| crystal | symmetry | system | method | remark | vertical emission energy for recombination of a conduction band electron with the defect in charge state +2 [eV] |
|---|---|---|---|---|---|
| monoclinic HfO2 | P21/c | vanadium (V, which isn't a vacancy) on Hf's site, net spin 1 μB at charge +2 and 0 μB at charge +1 | DD-r²SCAN | the same atoms are lower as another defect; such values missed their lab check | 4.43 |